Q: What does DFT-r2SCAN give for diffusion of the pair of substitutional C and a vacancy on Si sites along the Σ11 (113)[1-10] symmetric tilt grain boundary in fluorite NiSi2 (remark: not checked against measurements; the defect's lowest form includes an antisite, and might come apart)?
A: The segregation energy relative to the same defect in bulk NiSi2 (negative = favourable) is -1.61 eV.